Calculated properties

Al2 Cu1 W1 (space group No. 123); PBEsol; lowest zone-center optical phonon frequency (negative if imaginary): 93.03 cm^-1
Ge1 Ni2 Sc2 Si1 (space group No. 187); PET-OMat-S (machine-learned potential); lowest zone-center optical phonon frequency (negative if imaginary): -100.6 cm^-1
Cd1 Pb1 S2 (space group No. 166); r²SCAN; lowest zone-center optical phonon frequency (negative if imaginary): 61.32 cm^-1
La1 N1 Ni2 P1 (space group No. 63); r²SCAN; lowest zone-center optical phonon frequency (negative if imaginary): 106.3 cm^-1
Hg2 Pb1 Se4 Zn1 (space group No. 6); HSE06; lowest zone-center optical phonon frequency (negative if imaginary): 16.65 cm^-1
Ag1 O4 V1 Zn1 (space group No. 82), +1.6% biaxial strain in the (100) plane, other dimensions held; PBEsol; lowest zone-center optical phonon frequency (negative if imaginary): 51.85 cm^-1
C1 Nb2 (space group No. 164), -3.6% uniaxial strain along [0001]; optB88-vdW; lowest zone-center optical phonon frequency (negative if imaginary): 148.9 cm^-1
γ′-Ni3Al (space group Pm-3m), +3.6% biaxial strain in the (110) plane, other dimensions held; PBEsol; lowest zone-center optical phonon frequency (negative if imaginary): 182.0 cm^-1
S2 Se3 Zn5 (space group No. 44); PBEsol; lowest zone-center optical phonon frequency (negative if imaginary): 54.64 cm^-1; mean electronic dielectric constant ε_∞: 6.874; zero-frequency electronic refractive index (directional average): 2.622
As1 Bi1 Ca1 O6 (space group No. 149), +1% biaxial strain in the (11-20) plane, other dimensions held; PBEsol; lowest zone-center optical phonon frequency (negative if imaginary): 105.7 cm^-1; mean electronic dielectric constant ε_∞: 4.396; zero-frequency electronic refractive index (directional average): 2.097
ZnTe (space group R3m); PBEsol; lowest zone-center optical phonon frequency (negative if imaginary): 26.02 cm^-1
As1 Hg1 I1 Sr1 (space group No. 166); optB88-vdW; lowest zone-center optical phonon frequency (negative if imaginary): 16.87 cm^-1
Ge2 Hf1 Pd1 (space group No. 123); HSE06; lowest zone-center optical phonon frequency (negative if imaginary): 54.34 cm^-1
W (space group No. 223), +1% uniaxial strain along [110], other dimensions held; PBEsol; lowest zone-center optical phonon frequency (negative if imaginary): 97.30 cm^-1
WZ InP; GFN1-xTB (tight binding); lowest zone-center optical phonon frequency (negative if imaginary): 46.24 cm^-1
B4 Hf1 Ni4 Zr1 (space group No. 65), +1.2% shear strain between [001] and [010]; PET-MAD-S 1.6 (machine-learned potential); lowest zone-center optical phonon frequency (negative if imaginary): 136.8 cm^-1